1. NaPdH<sub>2</sub> in P4/mmm: DFT-PBEsol volume 10.7 Å³/atom